r²SCAN predicts that a nanosheet of Pt3PdS8 (space group R-3m) (2 monolayers) has an ionization energy of 6.24 eV.

rVV10 gives a (010)-oriented slab of KCNS (film thickness ~13 Å) an ionization energy of 6.02 eV.

GGA-PBEsol gives the (010) surface of BeCdSe2 (space group Pmc21) (13.9 Å film) an ionization energy of 5.47 eV.

HISS predicts that the (11-20) surface of CaO (space group P63/mmc) (9.9 Å film) has an ionization energy of 5.28 eV.

HISS predicts that the CsClF (110) surface (space group I4/mmm) (12.0 Å thick film) has an ionization energy of 7.81 eV.

GGA-PBEsol predicts that the Pb3Sn2S4Se (110) surface (space group I4mm) (11.7 Å thick film) has an ionization energy of 4.02 eV.

HISS gives the calcium nitride chloride (11-20) surface (space group P6_3/mmc) (9.0 Å thick film) an ionization energy of 4.00 eV.

HSE predicts that the Li2RaGeSe4 (100) surface (space group I-42m) (3.5 Å thick film) has an ionization energy of 6.09 eV.